First-principles data

Calculations on one H2 molecule in amorphous Ta2O5 (at one cell's lowest site, centred 2.5 Å from the nearest atom of the undisturbed glass, closest contact H to O 2.18 Å) with PBE0-D3(BJ) on r2SCAN+rVV10 geometries (remark: not checked against measurements; a learned potential made the glass) yield a ΔE_sol (free gas → dissolved state, negative if exothermic) of -0.09 eV.